Simulation summary

The reaction [C8H11O2Si]* + Ru(tmm)(CO)3 → [C8H11O2Si]Ru(tmm)(CO)2* + CO (Ru(tmm)(CO)3 = tricarbonyl(trimethylenemethane)ruthenium) at a full inhibitor layer of trimethoxy(phenyl)silane (bound by SiPh(OMe)3 + H* → SiC8H11O2* + CH4O; 2.1 per nm²), less one molecule per cell, on amorphous SiO2 film surface with an areal OH density of 4.1/nm² (1.45 nm² surface unit cell, gas-phase pressure of 10 Pa) was studied in transition-state theory on optB88-vdW//r²SCAN+rVV10 (remark: not checked against measurements; an unconfirmed saddle; one patch of a glass that a learned potential made; the reference layer relaxed to a lower form; the slab has a lower form; with estimated vibrations), where its log10 of the rate constant of the reaction from the adsorbed state in s⁻¹ (250 °C) equals -10.6.